Simulation summary

magnesite (MgCO3) (R-3c, rhombohedral) (temperature: 300, grain: 20, mass of: C, mass: 72.6) was studied in Boltzmann equation in the hybrid HSE06, with C's mass set to 72.6, where its average lattice thermal conductivity at room temperature for a grain size of 20 nm (BTE, HSE06, atomic mass of one element changed) equals 6.12 W/m·K.